## gaseous P(SMe)3, name: tris(methanethiolato)phosphine
ωB97X-D3(BJ) results
r(P-S) (center to ligand): 2.099 Å
narrowest S–P–S angle: 94 °
θ_max(S–P–S): 105 °